crystal & symmetry & case & method & result \\
\hline
GaAl2BP4 & P3m1 & (11-20) slab, 9.2 Å film & hybrid DFT (HSE06) & nearest-neighbor distance averaged over all atoms 2.178 Å; geometric slab thickness excluding atomic radii 8.131 Å; closest atom–atom distance 1.885 Å \\
NiCu3 & R-3m & (11-20) slab, 5.0 Å film & DFT (PBEsol) & nearest-neighbor distance averaged over all atoms 2.408 Å; geometric slab thickness excluding atomic radii 3.628 Å; closest atom–atom distance 2.353 Å \\
GeSiCSn & Pmm2 & (100) slab, 9.0 Å film & DFT (r2SCAN) & nearest-neighbor distance averaged over all atoms 2.166 Å; geometric slab thickness excluding atomic radii 8.305 Å; closest atom–atom distance 1.855 Å \\
MgRh3In2 & P-3m1 & (10-10) slab, 15.5 Å film & DFT (r2SCAN) & nearest-neighbor distance averaged over all atoms 2.693 Å; geometric slab thickness excluding atomic radii 14.25 Å; closest atom–atom distance 2.604 Å \\
Sc3Se & I-4 & (100) slab, 11.0 Å film & DFT (PBEsol) & nearest-neighbor distance averaged over all atoms 2.751 Å; geometric slab thickness excluding atomic radii 10.10 Å; closest atom–atom distance 2.677 Å \\
frankdicksonite (BaF2) & - & (110) slab, 4.3 Å film & hybrid DFT (HSE06) & nearest-neighbor distance averaged over all atoms 2.523 Å; geometric slab thickness excluding atomic radii 2.115 Å; closest atom–atom distance 2.523 Å \\
TiPd2Sn & - & film, in (100) orientation,, about 8 Å thick ({110} on the underlying tetragonal axes), with Pt for the outermost Pd & DFT (PBEsol) & nearest-neighbor distance averaged over all atoms 2.704 Å; height difference Δz between the highest and lowest atoms 6.814 Å; substituent–host NN distance in the slab 2.642 Å \\
RbO3 & P21/c & (010) surface, 14.1 Å film & DFT (PBEsol) & nearest-neighbor distance averaged over all atoms 1.723 Å; geometric slab thickness excluding atomic radii 12.50 Å; closest atom–atom distance 1.318 Å \\
AsP & R-3m & isolated sheet, 2 layers & r²SCAN+D3(BJ) & nearest-neighbor distance averaged over all atoms 2.367 Å; height difference Δz between the highest and lowest atoms 6.163 Å; average interlayer distance d 4.864 Å \\
ScMo2Al4 & I4/mmm & (101) slab, 8.2 Å film & DFT (r2SCAN) & nearest-neighbor distance averaged over all atoms 2.615 Å; geometric slab thickness excluding atomic radii 6.683 Å; closest atom–atom distance 2.432 Å \\
Sc2In3 & P4/m & (100) slab, 10.6 Å film & DFT (r2SCAN) & nearest-neighbor distance averaged over all atoms 3.057 Å; geometric slab thickness excluding atomic radii 9.762 Å; closest atom–atom distance 2.973 Å \\
AgSbSe & Pnma & (010) slab, 8.6 Å film & DFT (r2SCAN) & nearest-neighbor distance averaged over all atoms 2.577 Å; geometric slab thickness excluding atomic radii 6.668 Å; closest atom–atom distance 2.546 Å \\